First-principles data

Ag3AuS2 (space group Ibam), (010) surface, 12.7 Å film; MS1 (remark: doubtful: it includes the strain energy of another functional's geometry); surface formation energy: 0.13 J m-2
Ca3MgIn4 (space group P4/mmm, #123), (1 1 0) face, 10.5 Å film; MACE-MPA-0 (machine-learned potential) (remark: doubtful: the cells may differ in a second way, such as a distortion that only some of them made, so their differences needn't come from the stated change); surface formation energy: 0.51 J m-2
ScNiAl (space group P-62m, #189), (10-10) face, 5.9 Å film; r2SCAN; surface formation energy: 1.90 J m-2
NbPd2Al3 (space group P4/mmm, #123), (1 0 1) face, 8.5 Å film; HSE06 (remark: doubtful: it includes the strain energy of another functional's geometry); surface formation energy: 1.92 J m-2
TiRu2Ge (space group Fm-3m, #225), (1 1 0) face, 4.3 Å film; HSE06 (remark: doubtful: it includes the strain energy of another functional's geometry); surface formation energy: 2.55 J m-2
Mg3BN3 (magnesium boronitride) (space group P4/mmm, #123), (1 1 0) face, 10.9 Å film; TPSS (remark: doubtful: it includes the strain energy of another functional's geometry); surface formation energy: 0.74 J m-2
Hf3AuCu2Zn3 (space group P-62m), (10-10) surface, 12.0 Å film; LDA (remark: doubtful: it includes the strain energy of another functional's geometry); surface formation energy: 2.51 J m-2
Ag4TeO5 (space group I4/m, #87), (0 0 1) face, 7.8 Å film; PBEsol; surface formation energy: 0.66 J m-2
Sc3HfCu2 (space group P4/mmm, #123), (1 1 0) face, 9.0 Å film; vdW-DF3-opt1 (remark: doubtful: it includes the strain energy of another functional's geometry); surface formation energy: 1.48 J m-2
CaY5Ru4 (space group P4/mmm, #123), (1 1 0) face, 9.6 Å film; r2SCAN; surface formation energy: 1.36 J m-2
ordered In0.2Al0.8N (space group I-4, #82), (1 0 0) face, 3.5 Å film; PBEsol; surface formation energy: 3.26 J m-2
ScPdSi (space group P-6m2, #187), (11-20) face, 10.6 Å film; PET-MAD-S 1.6 (machine-learned potential) (remark: doubtful: the cells may differ in a second way, such as a distortion that only some of them made, so their differences needn't come from the stated change); surface formation energy: 1.75 J m-2
InGa2B2P5 (space group R3m, #160), (11-20) face, 3.6 Å film; HSE06; surface formation energy: 0.35 J m-2
Rh3PtAl4 (space group P4/mmm, #123), (1 1 0) face, 8.3 Å film; PET-MAD-S 1.6 (machine-learned potential); surface formation energy: 1.71 J m-2
Ti6Ir5 (space group Cmmm, #65), (0 1 0) face, 6.3 Å film; PBEsol; surface formation energy: 2.16 J m-2
Sc6AsS5 (space group C2/m), (010) surface, 11.0 Å film; HSE06 (remark: doubtful: it includes the strain energy of another functional's geometry); surface formation energy: 1.00 J m-2
VMo3 (space group Fm-3m, #225), (1 1 0) face, 6.5 Å film; HSE06 (remark: doubtful: it includes the strain energy of another functional's geometry); surface formation energy: 3.41 J m-2
CuAl4 (space group R-3m, #166), (10-11) face, 9.7 Å film; HSE06 (remark: doubtful: it includes the strain energy of another functional's geometry); surface formation energy: 0.97 J m-2
Sc4RuAg3 (space group P4/mmm, #123), (1 1 0) face, 6.9 Å film; HSE06 (remark: doubtful: it includes the strain energy of another functional's geometry); surface formation energy: 1.42 J m-2
BaMn2Bi2 (space group I4/mmm), (101) surface, 4.3 Å film; r2SCAN (remark: not the ground state); surface formation energy: 0.52 J m-2
Mg8In3 (space group C2/m, #12), (1 1 0) face, 8.1 Å film; HSE06 (remark: doubtful: it includes the strain energy of another functional's geometry); surface formation energy: 0.78 J m-2
TiCoAl2 (space group R-3m, #166), (11-20) face, 6.9 Å film; PBEsol; surface formation energy: 1.74 J m-2
RbCu2I3 (space group Pnma, #62), (0 0 1) face, 16.6 Å film; r2SCAN; surface formation energy: 0.16 J m-2
V4C2PS (space group P-6m2), (11-20) surface, 6.1 Å film; HSE06 (remark: doubtful: it includes the strain energy of another functional's geometry); surface formation energy: 2.19 J m-2
TaAu4 (space group I4/mmm, #139), (1 1 0) face, 6.2 Å film; r2SCAN; surface formation energy: 1.44 J m-2
UOs2 (space group P63/mmc, #194), (10-10) face, 14.0 Å film; r2SCAN; surface formation energy: 2.65 J m-2
IrRhGe4 (space group I41/amd), (110) surface, 4.2 Å film; HSE06 (remark: doubtful: it includes the strain energy of another functional's geometry); surface formation energy: 1.05 J m-2
MgCdZn4O6 (space group C2/m, #12), (1 0 0) face, 13.0 Å film; MACE-MPA-0 (machine-learned potential); surface formation energy: 0.75 J m-2
TaRh2Al (space group I4/mmm, #139), (1 0 0) face, 10.1 Å film; r2SCAN+rVV10 (remark: doubtful: it includes the strain energy of another functional's geometry); surface formation energy: 2.79 J m-2
MnFe2Ni (space group P3m1, #156), (11-20) face, 7.3 Å film; HSE06 (remark: doubtful: it includes the strain energy of another functional's geometry); surface formation energy: 1.28 J m-2
Ca2PF (space group Pmmn, #59), (0 1 0) face, 10.6 Å film; HSE12 (remark: doubtful: it includes the strain energy of another functional's geometry); surface formation energy: 0.85 J m-2
LaNiGe (space group P4/nmm, #129), (1 0 0) face, 10.5 Å film; BLYP (remark: doubtful: it includes the strain energy of another functional's geometry); surface formation energy: 0.74 J m-2